[r2SCAN-D4/SMD//B3LYP-D4] wet-etch step in which H₃PO₄ in water breaks the Ga-N bond of the GaN cluster model GaCl₂(H₂O)-NH₂, with 3 extra explicit water molecules and 1 M etchant, route where the new group first attaches to the metal (remark: this method missed its lab check; includes the metal's uptake of water; the metal may hold too few waters): G_rel of the reactant complex (RC) at 25 °C, with the infinitely separated reactants set to zero = 1.1 kJ mol⁻¹, free energy at 25 °C of the intermediate with the bond unbroken and a new non-aqua ligand on the metal centre, relative to the isolated reactants = -14.3 kJ mol⁻¹, Gibbs free energy of TS2 (Ga–N bond cleavage) relative to the separated reactants at 25 °C = 30.6 kJ mol⁻¹
[r2SCAN-D4/SMD//B3LYP-D4] Ge-Ge bond cleavage in Ge(GeH₃)(OH)₂-GeH₃ (a cluster model of germanium) by OH⁻ in aqueous solution, associative attack at 1 molar etchant, with 2 more water molecules included explicitly (remark: this method missed its lab check): G_rel of the reactant complex (RC) at 25 °C, with the infinitely separated reactants set to zero = -9.1 kJ mol⁻¹, free energy of the Ge–O bond-forming transition state TS1 relative to the isolated reactants at 25 °C = 24.0 kJ mol⁻¹, ΔG of the first intermediate (adduct) vs. separated reactants at 25 °C = 15.3 kJ mol⁻¹, Gibbs energy change from the separated reactants to transition state 2 (Ge–Ge bond scission) at 25 °C = 40.8 kJ mol⁻¹, Gibbs free energy change at 25 °C from the separated reactants to the second intermediate, with the bond broken and a new group bonded to the central atom = 37.0 kJ mol⁻¹, ΔG(separated reactants → H-transfer TS3) at 25 °C = 42.7 kJ mol⁻¹
[PBE0-D3(BJ)/SMD//B3LYP-D4] hydrolysis of the Si–O bond in the SiO₂ cluster model Si(OH)₂F-OSi(OH)₃ by H2O in aqueous solution, microsolvated by 2 additional waters, in pure water, associative channel (remark: this method missed its lab check): G_rel of the reactant complex (RC) at 25 °C, with the infinitely separated reactants set to zero = -4.3 kJ mol⁻¹, free energy of the Si–O bond-forming transition state TS1 relative to the isolated reactants at 25 °C = 31.2 kJ mol⁻¹, ΔG of the first intermediate (adduct) vs. separated reactants at 25 °C = 29.4 kJ mol⁻¹, relative Gibbs energy of the adduct INT2 (25 °C, separated reactants as zero) = 54.5 kJ mol⁻¹, relative Gibbs energy of intermediate 3 (adduct, 25 °C, separated reactants = 0) = 48.6 kJ mol⁻¹, Gibbs free energy change at 25 °C on going from the separated reactants to transition state 4 (breaking of the Si-O bond) = 50.1 kJ mol⁻¹
[PBE0-D3(BJ)/SMD//B3LYP-D4] aqueous cleavage of the Si-N bond of Si(SiH3)3-NHSiH3 (a cluster model of silicon-rich nitride) by acid hydrolysis with H3O⁺, associative attack at 1 molar etchant, with 3 more water molecules included explicitly (remark: this method missed its lab check): G_rel of the reactant complex (RC) at 25 °C, with the infinitely separated reactants set to zero = 18.9 kJ mol⁻¹, G_rel of the intermediate (adduct, 25 °C, separated reactants as reference) = 36.3 kJ mol⁻¹, Gibbs free energy of the product complex relative to the separated reactants at 25 °C = -20.3 kJ mol⁻¹
[LC-ωPBE-D3(BJ)/SMD//B3LYP-D4] oxidation of the Ge-H bond of Ge(SiH₃)₃-H (SiGe cluster model) by H₂O₂(aq) with NH₃(aq), microsolvated by 3 additional waters, 1 M etchant with its components preassociated, oxidation in a single step (remark: this method missed its lab check): G_rel of the reactant complex (RC) at 25 °C, with the infinitely separated reactants set to zero = 27.5 kJ mol⁻¹, ΔG‡ relative to separated reactants for Ge-O bond formation, H-O bond formation, Ge-H bond breaking, O-O bond breaking and H transfer, 25 °C = 171.8 kJ mol⁻¹, Gibbs free energy of the product complex relative to the separated reactants at 25 °C = -323.3 kJ mol⁻¹
[PBE0-D3(BJ)/SMD//B3LYP-D4] the aqueous cleavage of the Si-Ge bond of Si(OH)F2-GeH3 (a cluster model of SiGe) by F⁻, 3 further explicit waters, etchant at 1 mol/L, associative path (remark: this method missed its lab check): G_rel of the reactant complex (RC) at 25 °C, with the infinitely separated reactants set to zero = 11.7 kJ mol⁻¹, ΔG of the first intermediate (adduct) vs. separated reactants at 25 °C = -6.3 kJ mol⁻¹, Gibbs free energy of TS2 (Si–Ge bond cleavage) relative to the separated reactants at 25 °C = 44.3 kJ mol⁻¹, Gibbs free energy change at 25 °C from the separated reactants to the second intermediate, with the bond broken and a new group bonded to the central atom = 23.7 kJ mol⁻¹, relative Gibbs energy of IM3 at 25 °C (bond broken, new group bound to the center, separated reactants = 0) = 33.7 kJ mol⁻¹, Gibbs free energy of the product complex relative to the separated reactants at 25 °C = -88.7 kJ mol⁻¹
[r2SCAN-D4/SMD//B3LYP-D4] Si–O bond cleavage in Si(OH)₃-OH by F⁻ in aqueous solution, associative attack at 1 molar etchant, with 6 more water molecules included explicitly (remark: this method missed its lab check): G_rel of the reactant complex (RC) at 25 °C, with the infinitely separated reactants set to zero = -3.7 kJ mol⁻¹, free energy of the Si–F bond-forming transition state TS1 relative to the isolated reactants at 25 °C = 31.2 kJ mol⁻¹, G_rel of the intermediate (adduct, 25 °C, separated reactants as reference) = 19.3 kJ mol⁻¹, ΔG_TS2 (Si-O breaking + 2 H transfers, T = 25 °C, relative to the free reactants) = 57.2 kJ mol⁻¹, Gibbs free energy of the product complex relative to the separated reactants at 25 °C = 3.8 kJ mol⁻¹
[LC-ωPBE-D3(BJ)/SMD//B3LYP-D4] the aqueous oxidation of the Si-Ge bond of Si(OH)3-GeH3 (a cluster model of SiGe) by H2O2 with HF, 3 further explicit waters, etchant at 1 mol/L, its parts already together, multistep oxidation (remark: this method missed its lab check): G_rel of the reactant complex (RC) at 25 °C, with the infinitely separated reactants set to zero = 11.7 kJ mol⁻¹, G_rel of the intermediate (adduct, 25 °C, separated reactants as reference) = 70.2 kJ mol⁻¹, relative free energy of TS2 with respect to the isolated reactants (Ge-O formation, Si-Ge and O-O bond cleavage, transfer of 3 H, at 25 °C) = 115.0 kJ mol⁻¹, Gibbs free energy of the product complex relative to the separated reactants at 25 °C = -471.7 kJ mol⁻¹
[PBE0-D3(BJ)/SMD//B3LYP-D4] wet-etch step in which HBr in water breaks the Ti-O bond of the TiO₂ cluster model Ti(OH)₃-OTi(OH)₃, 1 M pre-complexed etchant, +3 explicit H2O, new metal-ligand bond forms first (remark: this method missed its lab check; includes the metal's uptake of water; the metal may hold too few waters; forms with a further bridge, which can be much lower, were left out): G_rel of the reactant complex (RC) at 25 °C, with the infinitely separated reactants set to zero = -24.9 kJ mol⁻¹, free energy of the Ti–Br bond-forming transition state TS1 relative to the isolated reactants at 25 °C = 20.7 kJ mol⁻¹, free energy at 25 °C of the intermediate with the bond unbroken and a new non-aqua ligand on the metal centre, relative to the isolated reactants = 17.3 kJ mol⁻¹
[r2SCAN-D4/SMD//B3LYP-D4] the aqueous cleavage of the Ge-Ge bond of Ge(GeH3)2(OH)-GeH3 (a cluster model of germanium) by water (helped by NH3), 3 further explicit waters, etchant at 1 mol/L, associative path (remark: this method missed its lab check): G_rel of the reactant complex (RC) at 25 °C, with the infinitely separated reactants set to zero = 14.9 kJ mol⁻¹, ΔG of the first intermediate (adduct) vs. separated reactants at 25 °C = 58.6 kJ mol⁻¹, Gibbs energy change from the separated reactants to transition state 2 (Ge–Ge bond scission) at 25 °C = 94.4 kJ mol⁻¹, Gibbs free energy change at 25 °C from the separated reactants to the second intermediate, with the bond broken and a new group bonded to the central atom = 84.9 kJ mol⁻¹, ΔG(separated reactants → H-transfer TS3) at 25 °C = 93.0 kJ mol⁻¹, Gibbs free energy of the product complex relative to the separated reactants at 25 °C = 19.1 kJ mol⁻¹
[ωB97M-V/C-PCM//B3LYP-D4] splitting of NbO(OH)₂-ONbO(OH)₂ (Nb₂O₅ model cluster) at the Nb–O bond by H₂O₂ (its O–O bond remaining unbroken) under aqueous conditions, with 3 extra explicit water molecules and 1 M etchant, route where the new group first attaches to the metal (remark: this method missed its lab check; includes the metal's uptake of water; the metal may hold too few waters; forms with a further bridge, which can be much lower, were left out): G_rel of the reactant complex (RC) at 25 °C, with the infinitely separated reactants set to zero = -30.2 kJ mol⁻¹, relative Gibbs energy ΔG of INT2 (bond uncleaved, incoming non-water group bound to the metal, 25 °C, separated reactants as zero) = -53.2 kJ mol⁻¹, ΔG(separated reactants → H-transfer TS3) at 25 °C = -48.2 kJ mol⁻¹
[LC-ωPBE-D3(BJ)/SMD//B3LYP-D4] Si-O bond breaking by F⁻ in the water-solvated Si(CH₃)(OH)₂-OSiH₃ cluster model of a low-dielectric-constant organosilicate, associative attack at 1 molar etchant, with 6 more water molecules included explicitly (remark: this method missed its lab check): G_rel of the reactant complex (RC) at 25 °C, with the infinitely separated reactants set to zero = 3.5 kJ mol⁻¹, free energy of the Si–F bond-forming transition state TS1 relative to the isolated reactants at 25 °C = 41.6 kJ mol⁻¹, G_rel of the intermediate (adduct, 25 °C, separated reactants as reference) = 41.8 kJ mol⁻¹, Gibbs free energy of TS2 (Si–O bond cleavage) relative to the separated reactants at 25 °C = 65.8 kJ mol⁻¹, Gibbs free energy of the product complex relative to the separated reactants at 25 °C = 27.6 kJ mol⁻¹
[r2SCAN-D4/SMD//B3LYP-D4] aqueous reaction SiF₃-N(SiH₃)₂ + HF₂⁻ (Si–N scission, SiN_x cluster model), associative attack at 1 molar etchant, with 4 more water molecules included explicitly (remark: this method missed its lab check): G_rel of the reactant complex (RC) at 25 °C, with the infinitely separated reactants set to zero = 23.0 kJ mol⁻¹, free energy of the Si–F bond-forming transition state TS1 relative to the isolated reactants at 25 °C = 25.4 kJ mol⁻¹, ΔG of the first intermediate (adduct) vs. separated reactants at 25 °C = -28.9 kJ mol⁻¹, Gibbs free energy of TS2 (Si–F bond formation with H transfer) relative to the separated reactants at 25 °C = -1.1 kJ mol⁻¹, relative Gibbs energy of the adduct INT2 (25 °C, separated reactants as zero) = -26.6 kJ mol⁻¹, G_rel of the 3rd TS (2 H transfers, T = 25 °C, separated reactants as reference) = -18.9 kJ mol⁻¹
[ωB97M-V/C-PCM//B3LYP-D4] the aqueous cleavage of the Si-Ge bond of Si(OH)3-GeH3 (a cluster model of SiGe) by F⁻ with NH4⁺, 3 further explicit waters, etchant at 1 mol/L, its parts already together, associative path (remark: this method missed its lab check): G_rel of the reactant complex (RC) at 25 °C, with the infinitely separated reactants set to zero = 8.7 kJ mol⁻¹, free energy of the Si–F bond-forming transition state TS1 relative to the isolated reactants at 25 °C = 34.7 kJ mol⁻¹, ΔG of the first intermediate (adduct) vs. separated reactants at 25 °C = 21.0 kJ mol⁻¹, Gibbs free energy of TS2 (Si–Ge bond cleavage) relative to the separated reactants at 25 °C = 31.2 kJ mol⁻¹, Gibbs free energy change at 25 °C from the separated reactants to the second intermediate, with the bond broken and a new group bonded to the central atom = 2.9 kJ mol⁻¹, ΔG(separated reactants → H-transfer TS3) at 25 °C = 16.1 kJ mol⁻¹
[PBE0-D3(BJ)/SMD//B3LYP-D4] the aqueous cleavage of the Zr-O bond of Zr(OH)3-OSi(OH)3 (a cluster model of a silicate of Zr) by H2O2 (keeping its O-O bond), 3 further explicit waters, etchant at 1 mol/L, a path on which the metal first binds the new group (remark: this method missed its lab check; includes the metal's uptake of water; the metal may hold too few waters; forms with a further bridge, which can be much lower, were left out): G_rel of the reactant complex (RC) at 25 °C, with the infinitely separated reactants set to zero = -26.1 kJ mol⁻¹, G_rel of the 3rd TS (2 H transfers, T = 25 °C, separated reactants as reference) = -21.1 kJ mol⁻¹
[ωB97M-V/SMD//B3LYP-D4] aqueous oxidation of the Si-Si bond of SiH-Si at a corner of a ten-atom cage cut from silicon and capped with H, as on a (111) face (a cluster model of silicon) by H2SO5, microsolvated by 3 additional waters, 1 M etchant with its components preassociated, oxidation in a single step (remark: this method missed its lab check): G_rel of the reactant complex (RC) at 25 °C, with the infinitely separated reactants set to zero = 27.3 kJ mol⁻¹, ΔG‡ relative to separated reactants for 2 Si-O bonds forming, Si-Si bond breaking, O-O bond breaking and 2 H transfers, 25 °C = 141.9 kJ mol⁻¹, Gibbs free energy of the product complex relative to the separated reactants at 25 °C = -443.6 kJ mol⁻¹
[ωB97M-V/SMD//B3LYP-D4] the aqueous cleavage of the Si-O bond of SiF3-OSi(OH)3 (a cluster model of SiO2) by HF, 4 further explicit waters, etchant at 1 mol/L, associative path (remark: this method missed its lab check): G_rel of the reactant complex (RC) at 25 °C, with the infinitely separated reactants set to zero = 14.8 kJ mol⁻¹, activation free energy ΔG‡ from the isolated reactants to TS1 at 25 °C (H transfer with formation of the Si-F bond) = 24.6 kJ mol⁻¹, ΔG of the first intermediate (adduct) vs. separated reactants at 25 °C = -12.9 kJ mol⁻¹, Gibbs free energy of TS2 (Si–O bond formation) relative to the separated reactants at 25 °C = 12.5 kJ mol⁻¹, relative Gibbs energy of the adduct INT2 (25 °C, separated reactants as zero) = -1.1 kJ mol⁻¹, relative Gibbs energy of intermediate 3 (adduct, 25 °C, separated reactants = 0) = -12.2 kJ mol⁻¹
[r2SCAN-D4/SMD//B3LYP-D4] Si–Si bond oxidation in Si(OH)₃-SiH₂F (Si cluster model) by aqueous HO₂⁻, stepwise oxidative pathway, 1 M etchant, 3 added explicit waters (remark: this method missed its lab check): G_rel of the reactant complex (RC) at 25 °C, with the infinitely separated reactants set to zero = -22.3 kJ mol⁻¹, activation free energy ΔG‡ from the isolated reactants to TS1 at 25 °C (H transfer with formation of the Si-O bond) = -18.2 kJ mol⁻¹, ΔG (separated reactants → intermediate, bond uncleaved, T = 25 °C) = -45.3 kJ mol⁻¹, ΔG(TS2) vs. separated reactants (Si–O forming, Si–Si and O–O breaking, 3 H transfers, 25 °C) = -39.1 kJ mol⁻¹, Gibbs free energy of the product complex relative to the separated reactants at 25 °C = -605.5 kJ mol⁻¹
[ωB97M-V/SMD//B3LYP-D4] wet-chemical Si-H bond oxidation by aqueous H₂O₂ in a SiH(SiH₃)₂-H cluster representing silicon, etchant 1 mol dm⁻³, 1 additional explicit solvent water, stepwise oxidation (remark: this method missed its lab check): G_rel of the reactant complex (RC) at 25 °C, with the infinitely separated reactants set to zero = 30.5 kJ mol⁻¹, free energy of the Si–O bond-forming transition state TS1 relative to the isolated reactants at 25 °C = 139.8 kJ mol⁻¹, G_rel of the intermediate (adduct, 25 °C, separated reactants as reference) = 134.8 kJ mol⁻¹, relative free energy ΔG of transition state 2 (H–O formation with rupture of Si–H and O–O) at 25 °C with the separated reactants taken as zero = 154.7 kJ mol⁻¹, Gibbs free energy of the product complex relative to the separated reactants at 25 °C = -387.0 kJ mol⁻¹
[LC-ωPBE-D3(BJ)/SMD//B3LYP-D4] wet chemical oxidation of the Al-N bond in AlN (cluster model Al(OH)₂(H₂O)-NH₂) by aqueous H₂O₂, stepwise oxidative pathway, 1 M etchant, 3 added explicit waters (remark: this method missed its lab check; includes the metal's uptake of water; the metal may hold too few waters): G_rel of the reactant complex (RC) at 25 °C, with the infinitely separated reactants set to zero = 10.0 kJ mol⁻¹, ΔG(separated reactants → TS1) for Al-O formation with 2 H transfers at 25 °C = 46.7 kJ mol⁻¹, free energy at 25 °C of the intermediate with the bond unbroken and a new non-aqua ligand on the metal centre, relative to the isolated reactants = 25.4 kJ mol⁻¹, G(TS2) − G(separated reactants) at 25 °C (TS2: N–O formation, Al–N and O–O cleavage, H transfer) = 175.5 kJ mol⁻¹, Gibbs free energy of the product complex relative to the separated reactants at 25 °C = -91.4 kJ mol⁻¹
[ωB97M-V/SMD//B3LYP-D4] breaking of the Ge–O bond of cluster Ge(GeH₃)₃–OGeH₃ (model of the native oxide on germanium) by HCl in water, extra explicit H2O: 3, etchant: 1 mol/L, preassociated, mechanism: associative (remark: this method missed its lab check): G_rel of the reactant complex (RC) at 25 °C, with the infinitely separated reactants set to zero = 5.4 kJ mol⁻¹, G_rel of the intermediate (adduct, 25 °C, separated reactants as reference) = -13.7 kJ mol⁻¹, Gibbs free energy of the product complex relative to the separated reactants at 25 °C = -16.6 kJ mol⁻¹
[ωB97M-V/SMD//B3LYP-D4] NH₃-assisted Si-N hydrolysis step in aqueous etching of SiCN (modeled by the Si(CH₃)(OH)₂-NHSiH₃ cluster), associative attack at 1 molar etchant, with 3 more water molecules included explicitly (remark: this method missed its lab check): G_rel of the reactant complex (RC) at 25 °C, with the infinitely separated reactants set to zero = 30.4 kJ mol⁻¹, activation free energy ΔG‡ from the isolated reactants to TS1 at 25 °C (H transfer with formation of the Si-O bond) = 66.8 kJ mol⁻¹, ΔG of the first intermediate (adduct) vs. separated reactants at 25 °C = 66.7 kJ mol⁻¹, G_rel of the 2nd TS (H transfer, 25 °C, reference: reactants at infinite separation) = 80.7 kJ mol⁻¹, relative Gibbs energy of the adduct INT2 (25 °C, separated reactants as zero) = 41.6 kJ mol⁻¹, Gibbs free energy of the product complex relative to the separated reactants at 25 °C = -12.5 kJ mol⁻¹
[PBE0-D3(BJ)/SMD//B3LYP-D4] wet-etch step in which aqueous OH⁻ cleaves the Si-Si bond of SiH₂-SiH₂ in the SiH₂(SiH₂)₄ ring representing amorphous silicon, associative attack at 1 molar etchant, with 3 more water molecules included explicitly (remark: this method missed its lab check): G_rel of the reactant complex (RC) at 25 °C, with the infinitely separated reactants set to zero = 36.3 kJ mol⁻¹, free energy of the Si–O bond-forming transition state TS1 relative to the isolated reactants at 25 °C = 50.2 kJ mol⁻¹, ΔG of the first intermediate (adduct) vs. separated reactants at 25 °C = 29.6 kJ mol⁻¹, Gibbs energy change from the separated reactants to transition state 2 (Si–Si bond scission) at 25 °C = 54.9 kJ mol⁻¹, Gibbs free energy change at 25 °C from the separated reactants to the second intermediate, with the bond broken and a new group bonded to the central atom = 19.1 kJ mol⁻¹, ΔG(separated reactants → H-transfer TS3) at 25 °C = 27.5 kJ mol⁻¹
[PBE0-D3(BJ)/SMD//B3LYP-D4] breaking of the Si-N bond of Si(OSiH₃)(NH₂)₂-NHSiH₃ by HF together with HCl in water (silicon oxynitride cluster model), extra explicit H2O: 3, etchant: 1 mol/L, preassociated, mechanism: associative (remark: this method missed its lab check): G_rel of the reactant complex (RC) at 25 °C, with the infinitely separated reactants set to zero = -35.6 kJ mol⁻¹, ΔG(separated reactants → TS1) for Si-F formation with 4 H transfers at 25 °C = -6.9 kJ mol⁻¹, ΔG of the first intermediate (adduct) vs. separated reactants at 25 °C = -90.4 kJ mol⁻¹, Gibbs free energy of TS2 (Si–O bond formation) relative to the separated reactants at 25 °C = -56.5 kJ mol⁻¹, relative Gibbs energy of the adduct INT2 (25 °C, separated reactants as zero) = -88.9 kJ mol⁻¹, G_rel of the 3rd TS (3 H transfers, T = 25 °C, separated reactants as reference) = -64.9 kJ mol⁻¹
[LC-ωPBE-D3(BJ)/SMD//B3LYP-D4] aqueous oxidation of the Ge-Ge bond of GeH3-GeH3 (a cluster model of germanium) by H2O2 with HCl, microsolvated by 3 additional waters, 1 M etchant with its components preassociated, oxidation in a single step (remark: this method missed its lab check): G_rel of the reactant complex (RC) at 25 °C, with the infinitely separated reactants set to zero = 26.6 kJ mol⁻¹, ΔG‡ (separated-reactant reference), 2 Ge-O bonds form while Ge-Ge and O-O break and H transfers, 25 °C = 180.0 kJ mol⁻¹, Gibbs free energy of the product complex relative to the separated reactants at 25 °C = -339.8 kJ mol⁻¹
[ωB97M-V/SMD//B3LYP-D4] H₃O⁺-assisted cleavage of the Si–N bond by HF in water for the SiF₃-NHSi(CH₃)₃ cluster model of SiCN, extra explicit H2O: 3, etchant: 1 mol/L, preassociated, mechanism: associative (remark: this method missed its lab check): G_rel of the reactant complex (RC) at 25 °C, with the infinitely separated reactants set to zero = 32.0 kJ mol⁻¹, G_rel of the intermediate (adduct, 25 °C, separated reactants as reference) = -36.1 kJ mol⁻¹, Gibbs free energy of TS2 (Si–N bond cleavage) relative to the separated reactants at 25 °C = 22.9 kJ mol⁻¹, Gibbs free energy of the product complex relative to the separated reactants at 25 °C = -78.4 kJ mol⁻¹
[LC-ωPBE-D3(BJ)/SMD//B3LYP-D4] aqueous reaction Si(NH₂)₂(OH)-NH₂ + H₂PO₄⁻ (Si–N scission, SiN_x cluster model), associative attack at 1 molar etchant, with 3 more water molecules included explicitly (remark: this method missed its lab check): G_rel of the reactant complex (RC) at 25 °C, with the infinitely separated reactants set to zero = 3.5 kJ mol⁻¹, free energy of the Si–O bond-forming transition state TS1 relative to the isolated reactants at 25 °C = 22.1 kJ mol⁻¹, G_rel of the intermediate (adduct, 25 °C, separated reactants as reference) = -31.8 kJ mol⁻¹, Gibbs free energy of TS2 (Si–N bond cleavage) relative to the separated reactants at 25 °C = -13.8 kJ mol⁻¹, Gibbs free energy of the product complex relative to the separated reactants at 25 °C = -77.7 kJ mol⁻¹
[ωB97M-V/C-PCM//B3LYP-D4] wet-etch step in which H₃PO₄ in water breaks the Zr-O bond of the ZrO₂ cluster model Zr(OH)₃-OZr(OH)₃, with 4 extra explicit water molecules and 1 M etchant, route where the new group first attaches to the metal (remark: this method missed its lab check; includes the metal's uptake of water; the metal may hold too few waters; forms with a further bridge, which can be much lower, were left out): G_rel of the reactant complex (RC) at 25 °C, with the infinitely separated reactants set to zero = -163.9 kJ mol⁻¹, free energy of the Zr–O bond-forming transition state TS1 relative to the isolated reactants at 25 °C = -130.6 kJ mol⁻¹, relative Gibbs energy of intermediate 1 (bond intact, new group other than H2O on the metal center, 25 °C, separated reactants = 0) = -170.5 kJ mol⁻¹, relative Gibbs energy ΔG of INT2 (bond uncleaved, incoming non-water group bound to the metal, 25 °C, separated reactants as zero) = -113.6 kJ mol⁻¹, Gibbs free energy of TS3 (Zr-O bond cleavage) relative to the separated reactants at 25 °C = -84.4 kJ mol⁻¹, Gibbs free energy of the product complex relative to the separated reactants at 25 °C = -143.6 kJ mol⁻¹
[ωB97M-V/SMD//B3LYP-D4] wet-etch step in which H₃PO₄ in water breaks the Ti-O bond of the TiO₂ cluster model Ti(OH)₃-OTi(OH)₃, 1 further explicit water, etchant at 1 M, pathway in which the metal is attacked first by the new group (remark: this method missed its lab check; includes the metal's uptake of water; the metal may hold too few waters; forms with a further bridge, which can be much lower, were left out): G_rel of the reactant complex (RC) at 25 °C, with the infinitely separated reactants set to zero = -6.8 kJ mol⁻¹, free energy of the Ti–O bond-forming transition state TS1 relative to the isolated reactants at 25 °C = -3.9 kJ mol⁻¹, relative Gibbs energy of intermediate 1 (bond intact, new group other than H2O on the metal center, 25 °C, separated reactants = 0) = -44.5 kJ mol⁻¹, G_rel of the 2nd TS (H transfer, 25 °C, reference: reactants at infinite separation) = 3.8 kJ mol⁻¹, relative Gibbs energy ΔG of INT2 (bond uncleaved, incoming non-water group bound to the metal, 25 °C, separated reactants as zero) = -19.8 kJ mol⁻¹, free-energy change at 25 °C on going from the isolated reactants to the third transition state (formation of the Ti-O bond) = 0.6 kJ mol⁻¹
[DLPNO-CCSD(T)/CBS//B3LYP-D4 plus ωB97M-V/SMD solvation] aqueous cleavage of the Si-As bond of SiF3-AsH2 (a cluster model of arsenic-doped silicon) by HF, associative attack at 1 molar etchant, with 3 more water molecules included explicitly (remark: this method missed its lab check): G_rel of the reactant complex (RC) at 25 °C, with the infinitely separated reactants set to zero = 41.8 kJ mol⁻¹, ΔG of the first intermediate (adduct) vs. separated reactants at 25 °C = 19.3 kJ mol⁻¹, Gibbs free energy of TS2 (Si–O bond formation) relative to the separated reactants at 25 °C = 57.8 kJ mol⁻¹, relative Gibbs energy of the adduct INT2 (25 °C, separated reactants as zero) = 54.1 kJ mol⁻¹, Gibbs free energy change from the isolated reactants to the third transition state (coupled Si-As cleavage and H transfer) at 25 °C = 59.1 kJ mol⁻¹
[r2SCAN-D4/SMD//B3LYP-D4] aqueous reaction Si(OH)₃-NH₂ + HF₂⁻ (Si–N scission, SiN_x cluster model), associative attack at 1 molar etchant, with 6 more water molecules included explicitly (remark: this method missed its lab check): G_rel of the reactant complex (RC) at 25 °C, with the infinitely separated reactants set to zero = -11.3 kJ mol⁻¹, free energy of the Si–F bond-forming transition state TS1 relative to the isolated reactants at 25 °C = 15.3 kJ mol⁻¹, G_rel of the intermediate (adduct, 25 °C, separated reactants as reference) = -33.1 kJ mol⁻¹, Gibbs free energy of TS2 (Si–N bond cleavage) relative to the separated reactants at 25 °C = -24.3 kJ mol⁻¹, Gibbs free energy of the product complex relative to the separated reactants at 25 °C = -55.0 kJ mol⁻¹
[ωB97M-V/SMD//B3LYP-D4] cleavage of the Si-N bond in Si(OH)₃-NHSiH₃ (a Si3N4 model cluster) by aqueous F⁻, associative attack at 1 molar etchant, with 6 more water molecules included explicitly (remark: this method missed its lab check): G_rel of the reactant complex (RC) at 25 °C, with the infinitely separated reactants set to zero = 6.0 kJ mol⁻¹, free energy of the Si–F bond-forming transition state TS1 relative to the isolated reactants at 25 °C = 29.6 kJ mol⁻¹, ΔG of the first intermediate (adduct) vs. separated reactants at 25 °C = 20.0 kJ mol⁻¹, G_rel of the 2nd TS (H transfer, 25 °C, reference: reactants at infinite separation) = 47.8 kJ mol⁻¹, relative Gibbs energy of the adduct INT2 (25 °C, separated reactants as zero) = 41.0 kJ mol⁻¹, relative Gibbs energy of intermediate 3 (adduct, 25 °C, separated reactants = 0) = 26.4 kJ mol⁻¹